Computed values

silicon substituting for hafnium near the interface of amorphous HfO2 on amorphous In3GaZn2O8 (a-HfO2 side, 6.2 Å from interface 1, site with 6 O nearest neighbors) was studied in TASK (remark: one site in one model; shallow levels aren't counted), where its thermodynamically stable charge state for all Fermi levels in the gap of amorphous In3GaZn2O8 equals 0.00 e.